Computed values

Within r2SCAN meta-GGA, LaYAg (I4mm) is found to have an imaginary part of the dielectric constant due to interband transitions at 0.5 eV of 29, an imaginary part of the dielectric constant due to interband transitions at 0.75 eV of 32, an imaginary part of the dielectric constant due to interband transitions at 1 eV of 33, an imaginary part of the dielectric constant due to interband transitions at 1.25 eV of 26, an imaginary part of the dielectric constant due to interband transitions at 1.5 eV of 24 and an imaginary part of the dielectric constant due to interband transitions at 2 eV of 18.
SrLaPd2P2 (P-3m1) was studied in r2SCAN meta-GGA, where its imaginary part of the dielectric constant due to interband transitions at 0.5 eV equals 19, its imaginary part of the dielectric constant due to interband transitions at 0.75 eV equals 12, its imaginary part of the dielectric constant due to interband transitions at 1 eV equals 7.4, its imaginary part of the dielectric constant due to interband transitions at 1.25 eV equals 8.1, its imaginary part of the dielectric constant due to interband transitions at 1.5 eV equals 11 and its imaginary part of the dielectric constant due to interband transitions at 2 eV equals 8.1.
Pd6AuGe (P4/mmm) was studied in r2SCAN meta-GGA, where its imaginary part of the dielectric constant due to interband transitions at 3 eV equals 12 and its imaginary part of the dielectric constant due to interband transitions at 5 eV equals 6.2.
Sc4Co3Au (P4/mmm) was studied in r2SCAN meta-GGA, where its imaginary part of the dielectric constant due to interband transitions at 3 eV equals 14 and its imaginary part of the dielectric constant due to interband transitions at 5 eV equals 7.0.
Hf4MoS (C2/m) was studied in r2SCAN meta-GGA, where its imaginary part of the dielectric constant due to interband transitions at 3 eV equals 17 and its imaginary part of the dielectric constant due to interband transitions at 5 eV equals 10.
SrIr (P6_3/mmc) was studied in r2SCAN meta-GGA, where its imaginary part of the dielectric constant due to interband transitions at 0.5 eV equals 5.4, its imaginary part of the dielectric constant due to interband transitions at 0.75 eV equals 6.0, its imaginary part of the dielectric constant due to interband transitions at 1 eV equals 6.2, its imaginary part of the dielectric constant due to interband transitions at 1.25 eV equals 6.3, its imaginary part of the dielectric constant due to interband transitions at 1.5 eV equals 7.9 and its imaginary part of the dielectric constant due to interband transitions at 2 eV equals 15.
Bi2Fe2O7 (Fd-3m) was studied in r2SCAN+U, where its imaginary part of the dielectric constant due to interband transitions at 0.5 eV equals 14, its imaginary part of the dielectric constant due to interband transitions at 0.75 eV equals 14, its imaginary part of the dielectric constant due to interband transitions at 1 eV equals 7.4, its imaginary part of the dielectric constant due to interband transitions at 1.25 eV equals 3.8, its imaginary part of the dielectric constant due to interband transitions at 1.5 eV equals 3.1 and its imaginary part of the dielectric constant due to interband transitions at 2 eV equals 4.3.
Sr4Ni3C5 (C2/m) was studied in r2SCAN meta-GGA, where its imaginary part of the dielectric constant due to interband transitions at 0.5 eV equals 11, its imaginary part of the dielectric constant due to interband transitions at 0.75 eV equals 15, its imaginary part of the dielectric constant due to interband transitions at 1 eV equals 15, its imaginary part of the dielectric constant due to interband transitions at 1.25 eV equals 11, its imaginary part of the dielectric constant due to interband transitions at 1.5 eV equals 10 and its imaginary part of the dielectric constant due to interband transitions at 2 eV equals 8.0.
TiCo2Zn (P4/mmm) was studied in r2SCAN meta-GGA, where its imaginary part of the dielectric constant due to interband transitions at 3 eV equals 22 and its imaginary part of the dielectric constant due to interband transitions at 5 eV equals 9.7.
LaIrPd (Imma) was studied in r2SCAN meta-GGA, where its imaginary part of the dielectric constant due to interband transitions at 3 eV equals 17 and its imaginary part of the dielectric constant due to interband transitions at 5 eV equals 8.9.
ScPd6Bi (P4/mmm) was studied in r2SCAN meta-GGA, where its imaginary part of the dielectric constant due to interband transitions at 0.5 eV equals 40, its imaginary part of the dielectric constant due to interband transitions at 0.75 eV equals 36, its imaginary part of the dielectric constant due to interband transitions at 1 eV equals 41, its imaginary part of the dielectric constant due to interband transitions at 1.25 eV equals 31, its imaginary part of the dielectric constant due to interband transitions at 1.5 eV equals 32 and its imaginary part of the dielectric constant due to interband transitions at 2 eV equals 28.
Within r2SCAN meta-GGA, Pd2CuAg (R-3m) is found to have an imaginary part of the dielectric constant due to interband transitions at 0.5 eV of 29, an imaginary part of the dielectric constant due to interband transitions at 0.75 eV of 31, an imaginary part of the dielectric constant due to interband transitions at 1 eV of 27, an imaginary part of the dielectric constant due to interband transitions at 1.25 eV of 23, an imaginary part of the dielectric constant due to interband transitions at 1.5 eV of 20 and an imaginary part of the dielectric constant due to interband transitions at 2 eV of 16.
Ca2Ir4Ga3Al (P-4m2) was studied in r2SCAN meta-GGA, where its imaginary part of the dielectric constant due to interband transitions at 0.5 eV equals 55, its imaginary part of the dielectric constant due to interband transitions at 0.75 eV equals 41, its imaginary part of the dielectric constant due to interband transitions at 1 eV equals 36, its imaginary part of the dielectric constant due to interband transitions at 1.25 eV equals 30, its imaginary part of the dielectric constant due to interband transitions at 1.5 eV equals 25 and its imaginary part of the dielectric constant due to interband transitions at 2 eV equals 22.
Pd3Te (Fm-3m) was studied in r2SCAN meta-GGA, where its imaginary part of the dielectric constant due to interband transitions at 3 eV equals 11 and its imaginary part of the dielectric constant due to interband transitions at 5 eV equals 5.4.
Within r2SCAN meta-GGA, CaLaCuGe3 (Fmmm) is found to have an imaginary part of the dielectric constant due to interband transitions at 3 eV of 15 and an imaginary part of the dielectric constant due to interband transitions at 5 eV of 7.9.
Sc2Ag2Al (Cmmm) was studied in r2SCAN meta-GGA, where its imaginary part of the dielectric constant due to interband transitions at 3 eV equals 8.5 and its imaginary part of the dielectric constant due to interband transitions at 5 eV equals 8.8.